Simulation summary

Ba$_3$(PSe$_4$)(PO$_4$) (space group P-1) | DFT-r2SCAN | vibrational contribution to the free energy at 50 K: 51 meV per atom | vibrational contribution to the free energy at 100 K: 46 meV per atom | vibrational contribution to the free energy at 200 K: 26 meV per atom | vibrational contribution to the free energy at 298 K: -4 meV per atom | vibrational contribution to the free energy at 600 K: -132 meV per atom | vibrational contribution to the free energy at 1000 K: -358 meV per atom
SrGe$_4$O$_9$ (space group P321) | DFT-r2SCAN | vibrational contribution to the free energy at 50 K: 76 meV per atom | vibrational contribution to the free energy at 100 K: 74 meV per atom | vibrational contribution to the free energy at 200 K: 65 meV per atom | vibrational contribution to the free energy at 298 K: 49 meV per atom | vibrational contribution to the free energy at 600 K: -34 meV per atom | vibrational contribution to the free energy at 1000 K: -198 meV per atom
kotoite-type manganese orthoborate | r2SCAN+U | vibrational contribution to the free energy at 50 K: 88 meV per atom | vibrational contribution to the free energy at 100 K: 86 meV per atom | vibrational contribution to the free energy at 200 K: 79 meV per atom | vibrational contribution to the free energy at 298 K: 64 meV per atom | vibrational contribution to the free energy at 600 K: -13 meV per atom | vibrational contribution to the free energy at 1000 K: -167 meV per atom
Rb3MgH5 (space group I4/mcm) | DFT-r2SCAN | vibrational contribution to the free energy at 50 K: 81 meV per atom | vibrational contribution to the free energy at 100 K: 77 meV per atom | vibrational contribution to the free energy at 200 K: 60 meV per atom | vibrational contribution to the free energy at 298 K: 36 meV per atom | vibrational contribution to the free energy at 600 K: -69 meV per atom | vibrational contribution to the free energy at 1000 K: -262 meV per atom
diamond cubic silicon (space group Fd-3m) | DFT-r2SCAN | vibrational contribution to the free energy at 50 K: 63 meV per atom | vibrational contribution to the free energy at 100 K: 61 meV per atom | vibrational contribution to the free energy at 200 K: 54 meV per atom | vibrational contribution to the free energy at 298 K: 38 meV per atom | vibrational contribution to the free energy at 600 K: -46 meV per atom | vibrational contribution to the free energy at 1000 K: -214 meV per atom
Hf$_2$TeS$_6$ (space group C2/m) | r2SCAN+rVV10 | vibrational contribution to the free energy at 50 K: 36 meV per atom | vibrational contribution to the free energy at 100 K: 32 meV per atom | vibrational contribution to the free energy at 200 K: 14 meV per atom | vibrational contribution to the free energy at 298 K: -14 meV per atom | vibrational contribution to the free energy at 600 K: -142 meV per atom | vibrational contribution to the free energy at 1000 K: -371 meV per atom
Mg2Mo3O8 (space group P63mc) | r2SCAN+U | vibrational contribution to the free energy at 50 K: 77 meV per atom | vibrational contribution to the free energy at 100 K: 77 meV per atom | vibrational contribution to the free energy at 200 K: 71 meV per atom | vibrational contribution to the free energy at 298 K: 60 meV per atom | vibrational contribution to the free energy at 600 K: -10 meV per atom | vibrational contribution to the free energy at 1000 K: -157 meV per atom
vacancy-ordered double perovskite rubidium hexabromopalladate (space group Fm-3m) | r2SCAN+rVV10 | vibrational contribution to the free energy at 50 K: 18 meV per atom | vibrational contribution to the free energy at 100 K: 9 meV per atom | vibrational contribution to the free energy at 200 K: -23 meV per atom | vibrational contribution to the free energy at 298 K: -66 meV per atom | vibrational contribution to the free energy at 600 K: -243 meV per atom | vibrational contribution to the free energy at 1000 K: -538 meV per atom
neodymium aluminum borate (space group C2/c) | DFT-r2SCAN | vibrational contribution to the free energy at 50 K: 108 meV per atom | vibrational contribution to the free energy at 100 K: 107 meV per atom | vibrational contribution to the free energy at 200 K: 103 meV per atom | vibrational contribution to the free energy at 298 K: 93 meV per atom | vibrational contribution to the free energy at 600 K: 35 meV per atom | vibrational contribution to the free energy at 1000 K: -91 meV per atom
PtSnSe (space group Pca2$_1$) | DFT-r2SCAN | vibrational contribution to the free energy at 50 K: 27 meV per atom | vibrational contribution to the free energy at 100 K: 23 meV per atom | vibrational contribution to the free energy at 200 K: 3 meV per atom | vibrational contribution to the free energy at 298 K: -29 meV per atom | vibrational contribution to the free energy at 600 K: -169 meV per atom | vibrational contribution to the free energy at 1000 K: -414 meV per atom
MgCoCr4O8 (space group I-4m2) | r2SCAN+U | vibrational contribution to the free energy at 50 K: 77 meV per atom | vibrational contribution to the free energy at 100 K: 76 meV per atom | vibrational contribution to the free energy at 200 K: 71 meV per atom | vibrational contribution to the free energy at 298 K: 60 meV per atom | vibrational contribution to the free energy at 600 K: -9 meV per atom | vibrational contribution to the free energy at 1000 K: -155 meV per atom
TiAsTe (space group Immm) | DFT-r2SCAN | vibrational contribution to the free energy at 50 K: 32 meV per atom | vibrational contribution to the free energy at 100 K: 29 meV per atom | vibrational contribution to the free energy at 200 K: 12 meV per atom | vibrational contribution to the free energy at 298 K: -16 meV per atom | vibrational contribution to the free energy at 600 K: -145 meV per atom | vibrational contribution to the free energy at 1000 K: -375 meV per atom
Fe$_{10}$O$_{11}$ (space group P-1) | r2SCAN+U | vibrational contribution to the free energy at 50 K: 56 meV per atom | vibrational contribution to the free energy at 100 K: 54 meV per atom | vibrational contribution to the free energy at 200 K: 45 meV per atom | vibrational contribution to the free energy at 298 K: 28 meV per atom | vibrational contribution to the free energy at 600 K: -64 meV per atom | vibrational contribution to the free energy at 1000 K: -243 meV per atom
Ni2PdF8 (space group C2/m) | r2SCAN+U | vibrational contribution to the free energy at 50 K: 56 meV per atom | vibrational contribution to the free energy at 100 K: 54 meV per atom | vibrational contribution to the free energy at 200 K: 44 meV per atom | vibrational contribution to the free energy at 298 K: 25 meV per atom | vibrational contribution to the free energy at 600 K: -70 meV per atom | vibrational contribution to the free energy at 1000 K: -254 meV per atom
half-Heusler ErPdSb | DFT-r2SCAN | vibrational contribution to the free energy at 50 K: 22 meV per atom | vibrational contribution to the free energy at 100 K: 16 meV per atom | vibrational contribution to the free energy at 200 K: -8 meV per atom | vibrational contribution to the free energy at 298 K: -44 meV per atom | vibrational contribution to the free energy at 600 K: -199 meV per atom | vibrational contribution to the free energy at 1000 K: -464 meV per atom
cobalt(II) tetrachloroaluminate (space group C2/c) | r2SCAN+U+rVV10 | vibrational contribution to the free energy at 50 K: 39 meV per atom | vibrational contribution to the free energy at 100 K: 34 meV per atom | vibrational contribution to the free energy at 200 K: 15 meV per atom | vibrational contribution to the free energy at 298 K: -14 meV per atom | vibrational contribution to the free energy at 600 K: -144 meV per atom | vibrational contribution to the free energy at 1000 K: -374 meV per atom